First-principles data

Compound  Space group  System  Functional  Remark  Result
MgCd2ZnO4 (11-20) surface  P3m1, #156  thickness t = 6.8 Å  PBEsol  -  theoretical smallest direct gap 0.961 eV
double perovskite Cs2AgSbCl6  Fm-3m, #225  -  PBEsol  doubtful: it includes the strain energy of another functional's geometry  formation energy -1.35 eV/atom
InAl2N3  Cm, #8  -  PET-OMAD-S+D3(BJ) (machine-learned potential)  -  formation energy -1.02 eV/atom
NiCu3  Pmmm, #47  -  PBEsol  doubtful  density of states within about 0.2 eV of the Fermi level 0.506 states/eV per atom